gaseous Cr(CO)4⁻, doublet, anion of: tetracarbonylchromium
functional: ωB97X-D3(BJ)
shortest Cr-C distance (center to ligand): 1.806 Å
longest Cr-C distance (center to ligand): 1.878 Å
smallest C-Cr-C angle: 88 degrees
largest C-Cr-C angle: 168 degrees